First-principles data

Li2MgZrO4 (#119) | HSE06 | computed direct band gap: 4.93 eV | computed electronic band gap Eg with SOC included: 4.71 eV
MgNpBr6 (#12) | HSE06 | computed direct band gap: 2.83 eV
C14H30N2O14 (#2) | HSE06 | computed direct band gap: 6.27 eV | computed electronic band gap Eg with SOC included: 6.23 eV
Sr2AgOsO6 (#2) | HSE06 | computed direct band gap: 0.18 eV